Simulation summary

Calculations on BaB6 (No. 221) ((111) biaxial strain, ε = +1.5%) with PET-OMat-S (machine-learned potential) yield a lowest q = 0 optical phonon frequency ν_opt (minus sign if imaginary) of 173.8 cm-1.
With MACE-MPA-0 (machine-learned potential), we obtain for W6RuPt (P4/mmm) a lowest q = 0 optical phonon frequency ν_opt (minus sign if imaginary) of 31.29 cm-1.
With PBE, we obtain for BCT-ZnO a lowest q = 0 optical phonon frequency ν_opt (minus sign if imaginary) of 54.36 cm-1.
With SevenNet-l3i5 (machine-learned potential), we obtain for YRu3GaBi (No. 187) a lowest q = 0 optical phonon frequency ν_opt (minus sign if imaginary) of -48.36 cm-1.
With PET-OMat-S (machine-learned potential), we obtain for Ca2TiCrO6 (No. 123) a lowest q = 0 optical phonon frequency ν_opt (minus sign if imaginary) of -103.5 cm-1.
Calculations on Hf2SiGeO8 (P2/m) with PBEsol yield a lowest q = 0 optical phonon frequency ν_opt (minus sign if imaginary) of 95.24 cm-1, an average electronic part of the relative permittivity of 4.492 and a zero-frequency electronic refractive index (directional average) of 2.119.
Calculations on Cd2SeTe (P3m1) with PET-OMat-S (machine-learned potential) yield a lowest q = 0 optical phonon frequency ν_opt (minus sign if imaginary) of 31.59 cm-1.
With PET-OMat-S (machine-learned potential), we obtain for AuInSSe (No. 160) a lowest q = 0 optical phonon frequency ν_opt (minus sign if imaginary) of -53.18 cm-1.
With PET-MAD-S 1.6 (machine-learned potential), we obtain for α′-Ag3In (No. 221) a lowest q = 0 optical phonon frequency ν_opt (minus sign if imaginary) of 92.84 cm-1.
Calculations on ZrHfGe2 (Immm) with PET-OMat-S (machine-learned potential) yield a lowest q = 0 optical phonon frequency ν_opt (minus sign if imaginary) of 75.40 cm-1.
With PBEsol, we obtain for Al2PAs (R3m) a lowest q = 0 optical phonon frequency ν_opt (minus sign if imaginary) of 85.15 cm-1, an average electronic part of the relative permittivity of 8.905, a zero-frequency electronic refractive index (directional average) of 2.984 and a double refraction (ne − no) of -0.002.
Calculations on CuInSe2 (No. 156) with PET-MAD-S 1.6 (machine-learned potential) yield a lowest q = 0 optical phonon frequency ν_opt (minus sign if imaginary) of 33.11 cm-1.
With r2SCAN, we obtain for hexagonal close-packed Rh (at a pressure of 3 GPa) a lowest q = 0 optical phonon frequency ν_opt (minus sign if imaginary) of 155.4 cm-1.
Calculations on Sc2CoZn4Pb4 (No. 25) with SevenNet-l3i5 (machine-learned potential) yield a lowest q = 0 optical phonon frequency ν_opt (minus sign if imaginary) of 26.27 cm-1.
Calculations on antifluorite K2O (Fm-3m) with PET-OMAD-S (machine-learned potential) yield a lowest q = 0 optical phonon frequency ν_opt (minus sign if imaginary) of 153.3 cm-1.
Calculations on Hf2NbO6 (P-3m1) with MACE-MPA-0 (machine-learned potential) yield a lowest q = 0 optical phonon frequency ν_opt (minus sign if imaginary) of 89.09 cm-1.